Q: What does PET-OMat-S (machine-learned potential) give for ordered LiMg0.5Zn0.5As [P-4m2]?
A: The Voigt–Reuss–Hill shear modulus is 40.31 GPa, the Young's modulus E in the Hill approximation is 95.91 GPa, the elastic tensor component C11 is 107.0 GPa, the elastic tensor component C12 is 22.77 GPa, the elastic tensor component C13 is 25.93 GPa and the elastic tensor component C33 is 100.6 GPa.